With HSE06, we obtain for H-containing B_Si complex near the interface of HfO2/SiO2 on Si0.75Ge0.25(001) coherently strained to Si (0.0 Å from interface 1 into the Si0.75Ge0.25, whose upper (001) face abuts SiO2) (remark: one site in one model; not checked against measurements) a binding energy (positive if bound) relative to interstitial H 6.6 Å into the Si0.75Ge0.25 (Fermi level at the VBM of Si0.75Ge0.25) of 1.97 eV, a binding energy (positive if bound) relative to interstitial H 6.6 Å into the Si0.75Ge0.25 (Fermi level at mid-gap of Si0.75Ge0.25) of 2.30 eV and a binding energy (positive if bound) relative to interstitial H 6.6 Å into the Si0.75Ge0.25 (Fermi level at the CBM of Si0.75Ge0.25) of 1.47 eV.

With r²SCAN, we obtain for a near-interface O vacancy in a-SiO2/β-Ga2O3(-201) (6.1 Å into the β-Ga2O3 from interface 2, at a site bonded to 4 Ga, Fermi level at the VBM of β-Ga2O3, against O2 molecules) (remark: one site in one model; not checked against measurements) a formation energy (charge +1) of 2.84 eV and a formation energy (charge 0) of 4.60 eV.

With harmonic transition-state theory on optB88-vdW//rev-vdW-DF2, we obtain for the elementary step CH3CH2I* → CH3CHI* + H* on I-covered Ru(0001) with 4.9 preadsorbed I atoms per nm² (supercell area of 1.02 nm²) (remark: the same calculation in rev-vdW-DF2 missed its lab check on clean surfaces' barriers; any barrier to entering the layer is left out) a log10 of the reaction probability per collision from the gas (300 °C, if the layer doesn't block it) of -6.9.

With optB88-vdW on rev-vdW-DF2 geometries, we obtain for an ordered monolayer of the sulfonic acid C10H5F17O3S (R-SO3H → RSO3* + ½ H2, R = 1H,1H,2H,2H-perfluorodecyl) on clean Ta(110) (2.61 × 10¹⁴ molecules/cm², 1 per cell) (remark: not checked against measurements) a reaction energy per molecule (from the uncoated surface and the gas, negative if favourable) of -3.67 eV.

With LAK with a full core hole on r²SCAN geometries, we obtain for an O atom (neighbours Ga at 1.89 Å (which has 4 O), Ga at 1.95 Å (5 O), Ga at 2.13 Å (5 O), In at 2.64 Å (6 O); 1.8 Å from the defect) at an O vacancy (charge +2; the missing O was bonded to 3 Ga; nearest metals Ga at 1.9 Å, Ga at 1.9 Å, Ga at 2.0 Å, Ga at 3.5 Å and Ga at 3.6 Å) in amorphous indium-gallium oxide (1:5 In:Ga) (1 eV broadening applied, energy calibrant: measured ZnO peak) (remark: not checked against measurements; a learned potential made the glass) a peak cross-section of the O K-edge absorption (1st of 3 peaks) of 1.53 Mb, a peak cross-section of the O K-edge absorption (2nd of 3 peaks) of 0.75 Mb and a peak cross-section of the O K-edge absorption (3rd of 3 peaks) of 0.36 Mb.

With r²SCAN molecular dynamics, we obtain for the recoil ejection of I from the surface of H-passivated Si(100)-2×1 (one H on every dimer atom) after H-to-I exchange at an areal density of 5.1 nm⁻² (outermost I coordinated to 1 Si of the surface, one run after a 4.136 eV kick straight out along the normal, lateral cell area 1.18 nm², 0 K) a greatest force pulling the I back of 2.00 eV/Å, a rise of the I at the greatest force of 0.79 Å, an angle of its flight from the normal (as the I comes clear) of 17 degrees, a kinetic energy of its lateral motion (as the I comes clear) of 0.04 eV, a kinetic energy of the slab (as the I comes clear) of 0.67 eV and a largest displacement in the slab (as the I comes clear) of 0.33 Å.

With RPBE on r²SCAN geometries, we obtain for Ca impurity in Re (P63/mmc) (remark: the same calculation in r2SCAN missed its lab check on differences between solutes; may not be converged with the cell's size; this route is in doubt) an equilibrium activation energy of diffusion by vacancies, from its most stable site of 3.85 eV.

Calculations on the product-side complex in the gas-phase protolytic ligand exchange InCl2I + HI → InClI2 + HCl (S = 0) with ωB97X-D3(BJ) yield a H-Cl distance (bond that the reaction forms) of 1.29 Å and a H-Cl Mayer bond order (bond that the reaction forms) of 0.93.

Calculations on the fcc Cu Σ5(210)[001] symmetric tilt grain boundary with substitutional Ag (0.14 nm² of boundary per Ag atom, tensile test along the boundary normal at T = 0 K, in-plane lattice constants held fixed, 30-site bicrystal, shortest in-plane dimension 3.6 Å, boundary separation 12 Å) with PBEsol (remark: not checked against measurements; usually a few % past an instability) yield an ideal tensile strength (the highest normal stress) of 17.6 GPa.

Calculations on the formation of [Rh(C5H7O2)(H2O)4]²⁺ and 2 H2O from [Rh(H2O)6]³⁺ and C5H7O2⁻ in aqueous solution (ligand, in any protonation state: acetylacetonate) with r²SCAN-D4/SMD//B3LYP-D4 with no outer waters (remark: the same calculation in ωB97M-V/SMD missed its lab check; the method's mean absolute error on like measurements is 10.1 log units) yield a log10 of the binding constant at 25 °C of 32.0.

Calculations on a free-standing (101) slab of tetragonal (P42/nmc) ZrO2 with 6 cation layers (indexed on a 3.6 × 3.6 × 5.2 Å cell, 1×2 cell, bare, 2 La for Zr and 1 O vacancy per 91 Å² cell, dopants in the outermost cation layer) with LDA on r²SCAN+rVV10 geometries (remark: not checked against measurements) yield a solution energy (taking up hexagonal La2O3 and giving off monoclinic ZrO2) of -1.369 eV per La and a change on doping in the vacuum-level step (face near the dopants minus far face) of -0.65 eV.

Calculations on a single interstitial Ag atom in a-AlN (q = 0, cell-to-cell mean) with r²SCAN (remark: not checked against measurements; a learned potential made the glass; charge or spin leaves the guest in some cells; may be too low, as a lower state was found; a lower path may be missing) yield a barrier to migrate 10 Å from its lowest site of 2.89 eV.

Calculations on the gas-phase ligand exchange Co(acac)2 + SiH(CH3)3 → CoH(acac) + Si(CH3)3(OC(CH3)(CHC(CH3)(O))) (acac: acetylacetonate) with PW6B95-D3(BJ)//ωB97X-D3(BJ) (remark: not checked against measurements; the saddle lies below the separated products) yield an activation enthalpy at 298 K (from separated reactants, quartet path) of 85.8 kJ/mol.

Calculations on W on Se's site in free-standing monolayer 2H-MoSe2 with rev-vdW-DF2 (remark: not checked against measurements) yield a formation energy when neutral (from bcc W and solid Se) of 5.86 eV.

Calculations on the reaction Pt(acac)2(g) + 6 NH3(g) → Pt(s) + 6 HCN(g) + 4 CO(g) + 13 H2(g) (acac: acetylacetonate) with ωB97M-V with measured sublimation enthalpies (remark: this method missed its lab check) yield a reaction enthalpy at 298 K of 13.59 eV.

Calculations on Hf on In's site next to interstitial F in InGaZnO4 (P2/m) (with its cations ordered, on the In site with 6 O neighbours at a mean 2.19 Å, net spin 0 μB at charge +2 and 1 μB at charge +1) with DD-r²SCAN (remark: the same atoms are lower as another defect; a lower electronic state was found; from an extrapolated curve; such barriers missed their lab check, and real ones can be far lower) yield a classical capture barrier from the configuration-coordinate curves (electron capture at charge +2) of 0.03 eV.